1. Mg2CdHgS3Se (space group Pm): PBEsol compression modulus 56 GPa
2. La₅YAu₄Ga₂ (space group I4mm): PET-OMat-S (machine-learned potential) compression modulus 62 GPa
3. NiAg₃ (space group Pmmm): MACE-MPA-0 (machine-learned potential) (remark: doubtful: it relaxed to a cell whose proportions differ from the given one's by over 8%) compression modulus 98 GPa
4. ZnTiN₂ (zinc titanium nitride) (space group P3m1): PBEsol compression modulus 215 GPa
5. Ti2TaBi (space group P4/mmm): PBEsol compression modulus 132 GPa
6. PdAuIn₂ (space group P-3m1): HSE12 compression modulus 90 GPa
7. Sc₅Rh (space group C2/m): PET-MAD-S 1.6 (machine-learned potential) compression modulus 64 GPa
8. HfNb₅ (space group C2/m): PET-MAD-S 1.6 (machine-learned potential) compression modulus 118 GPa